[r2SCAN+rVV10] Y3IrI3 [P2_1/m, #11]: current spin polarization P (majority minus minority) = 0.0 %, rms Fermi velocity = 2.60 10⁵ m/s, smallest unscreened plasma frequency for any polarisation direction = 0.35 eV, product of bulk resistivity and electron mean free path = 61.1 10⁻¹⁶ Ω m², minimum ρλ over the transport axes = 29.4 10⁻¹⁶ Ω m², worst-axis ρλ product = 631.5 10⁻¹⁶ Ω m²
[DFT (r2SCAN)] Bi2O2(BO3) [Cmc2_1, #36]: avg. imaginary dielectric constant from band-to-band transitions (800–2500 nm) = 4.9, mean absorption cross section per unit volume of a small sphere in water at wavelengths from 700 to 1350 nm = 13.6 μm² per μm³, mean absorption cross section per unit volume of a small sphere in water at wavelengths from 400 to 700 nm = 9.1 μm² per μm³
[Boltzmann equation in r2SCAN] RbNa2Ag3P2 [R-3m, #166], temperature: 300: κl,avg at room temperature (r²SCAN) = 0.83 W/m·K
[DFT (r2SCAN)] Li8As2Te [Immm, #71]: highest hole effective mass in any crystal direction = 7.27 m₀, energy separation between the highest and second-highest valence bands at the VBM k-point = 0.75 eV, closest approach in energy of the next band to the lowest conduction band in the vicinity of the CBM = 0.93 eV, minimum splitting between the top two valence bands near the VBM = 0.00 eV, energy of the lowest opposite-spin conduction state above the conduction band minimum = 0.00 eV, absolute VBM offset between spin channels = 0.00 eV